Calculated properties

* HgScH (space group P4/nmm): DFT (r2SCAN) electrical resistivity of a square nanowire 8 nm wide at 300 K (r2SCAN) 64.1 micro-ohm cm
* Ti<sub>3</sub>La<sub>4</sub>O<sub>12</sub> (space group R-3), (01-12) surface plane: DFT (r2SCAN) surface energy σ 1.2 J/m2